intermetallic Pt2CuAl (space group No. 123), germanium atom occupying a copper lattice site (GeCu), 1 in every 8 substituted by r2SCAN => DOS near E_F (about ±0.4 eV) 0.223 states/eV per atom
lanthanum neptunium gold germanide (LaNpAu4Ge4) (space group No. 65) by r2SCAN => DOS near E_F (about ±0.4 eV) 0.859 states/eV per atom, highest phonon frequency at q = 0 for the cell used in the calculation 276.7 cm^-1
intermetallic SrCa2Cu2 (space group No. 127), lanthanum atom occupying a strontium lattice site (LaSr), 1 in every 6 substituted by OFR2 => DOS near E_F (about ±0.4 eV) 0.716 states/eV per atom
intermetallic Ti2Rh (space group No. 63), neutral vacant rhodium site (VRh), 36-atom supercell by r2SCAN => DOS near E_F (about ±0.4 eV) 0.848 states/eV per atom
intermetallic ScTiCo2 (space group No. 225) by r2SCAN (remark: doubtful) => DOS near E_F (about ±0.4 eV) 0.394 states/eV per atom, degree of spin polarisation around E_F 56.27 %, maximum local spin moment 1.268 Bohr magnetons
intermetallic LaHf2Pd9 (space group No. 123), titanium atom occupying a hafnium lattice site (TiHf), 1 in every 4 substituted by HSEsol => DOS near E_F (about ±0.4 eV) 0.114 states/eV per atom
scandium aluminum indium selenide (Sc8AlIn3Se4) (space group No. 166) by r2SCAN => DOS near E_F (about ±0.4 eV) 0.454 states/eV per atom
Ti2AlN (space group P63/mmc), Rh substituting for Al, 25% Rh by N12 => DOS near E_F (about ±0.4 eV) 0.543 states/eV per atom
intermetallic CoIn6 (space group No. 123), zinc atom occupying an indium lattice site (ZnIn) (site 1 of 3), 1 in every 24 substituted by PBEsol => DOS near E_F (about ±0.4 eV) 0.580 states/eV per atom
tungsten arsenide (WAs2) (space group No. 12), yttrium atom occupying a tungsten lattice site (YW), 1 in every 12 substituted by r2SCAN+SOC => DOS near E_F (about ±0.4 eV) 0.374 states/eV per atom
intermetallic HfPt6Ga (space group No. 123), neutral vacant platinum site (VPt) (next to 4 Ga and 8 Pt), 32-atom supercell by r2SCAN+SOC => DOS near E_F (about ±0.4 eV) 0.444 states/eV per atom
intermetallic SrPd2Zn (space group No. 12), neutral antisite zinc on the palladium sublattice (ZnPd), 36-atom supercell by HSE06 => DOS near E_F (about ±0.4 eV) 0.287 states/eV per atom